amorphous SiO2 with 4.1 OH per nm², reaction [C4H9O3P]H* + MoOCl4 → [C4H9O3P]MoOCl3* + HCl at a full inhibitor layer of butylphosphonic acid (bound by BuPO3H2 + OH* → PC4H10O3* + H2O; 3.4 per nm²), 1.45 nm² cell, gas at 10 Pa; transition-state theory on r2SCAN+rVV10 (remark: not checked against measurements; a chelated product may be lower; an unconfirmed saddle; one patch of a glass that a learned potential made; the slab has a lower form; with estimated vibrations); log10 of the net rate per site in s⁻¹, ignoring competing reactions (250 °C): -2.5; log10 of the net rate per site in s⁻¹, ignoring competing reactions (400 °C): -2.0; log10 of the net rate per site in s⁻¹, ignoring competing reactions (550 °C): -1.6